According to PET-MAD-S 1.6+D3(BJ) (machine-learned potential), the (11-20) face of Ga2S3 [R-3c, no. 167] (d_slab = 12.4 Å) has a surface formation energy of 0.4 J/m^2.
At the PBEsol level, the (010) surface of Pt2AgCu4Al3 [Cm] (4.2 Å film) shows a WF of 4.5 eV.
At the HSE06@PBE level, a sheet of MgPbO2 [P4mm, no. 99] (4 ML) shows a calculated energy band gap of 2.9 eV.
According to MACE-MPA-0 (machine-learned potential), NaPb [P4/mmm, no. 123] has an enthalpy of formation of -0.1 eV/atom. In the lab, NaPb (I41/acd) shows a formation enthalpy of -11 kcal/mol, or -0.239 eV/atom (298 K).
According to PBEsol, a neutral Sn vacancy in SnGe3Te4 [Cm] (32-atom cell) has an average outward movement of the atoms coordinating the defect site of -0.044 Å and a maximum atomic displacement in the host lattice of 0.356 Å.
At the PBEsol level, NiP [Pbca, no. 61] shows an enthalpy of formation of -0.5 eV/atom.
At the PBE level, the (11-20) surface of C2Si [P3m1] (5.9 Å film) shows an IP of 5.1 eV.
According to PET-OMat-S (machine-learned potential), BaZrS3 [P3m1, no. 156] has a V/N of 26 Å³ per atom.
According to WC, the (001) surface of B20 PtAl [P213] (12.2 Å film) has a WF of 4.6 eV.
At the PBEsol level, alpha-Ti [P63/mmc, no. 194] shows an average DOS within approximately ±0.2 eV of the Fermi level of 1.066 states/eV per atom and a mean magnitude of the group velocity on the Fermi surface of 2.748 10⁵ m/s.
At the PBE level, the (100) face of ordered W0.5Mo0.5Si2 [C2/m, no. 12] (d_slab = 15.6 Å) shows an average DOS within approximately ±0.2 eV of the Fermi level of 0.279 states/eV per atom.
According to PBEsol, ordered Sn0.5Ge0.5 [P-3m1, no. 164] has an average DOS within approximately ±0.4 eV of the Fermi level of 0.087 states/eV per atom.
At the r2SCAN level, a neutral vacant W site (VW) (site 2 of 2) in MgZnW2O8 [P2, no. 3] (24-site supercell, all Δμ = 0 relative to the elemental phases) shows a formation energy of 18.0 eV.
According to r2SCAN, a neutral As antisite on the Si site (AsSi) in Cs2SiAs2 [Ibam, no. 72] (30-site supercell) has a net μ_spin per cell of 1 Bohr magnetons and a maximum spin magnetic moment on a single atom of 0.090 Bohr magnetons.
At the PBE level, Al2InP2As [Cm] shows an enthalpy of formation of -0.5 eV/atom.
According to SevenNet-0 (machine-learned potential), Cu2TiCr3S8 [R-3m, no. 166] has a Voigt–Reuss–Hill shear modulus of 34.15 GPa, an isotropic Young's modulus in the Voigt–Reuss–Hill (VRH) scheme of 91.39 GPa, a highest Γ-point phonon frequency of the simulation cell of 386.3 1/cm and an alloy formation enthalpy from the Fd-3m parent compounds CuTi2S4 and CuCr2S4 of -8.798 meV atom⁻¹.